First-principles data

1. 4H-SiC in P63mc, B on C's site next to a vacancy of C, on the quasi-cubic site of C and the quasi-cubic site of C, net spin 1 μB at charge 0 and 0 μB at charge -1: HISS ΔQ (0/-1) 1.95 amu^½ Å, maximum atomic displacement between charge states 0 and -1 0.17 Å